{"compound": "TiV2MoO10", "space_group": "P4", "system": "point defect Vac(V)^{0}, periodic cell with 28 atoms", "method": "TM", "remark": "doubtful: differences from other cells or methods may come from unequal k-meshes, smearings or other settings", "largest spin moment on one atom [μB]": 0.452}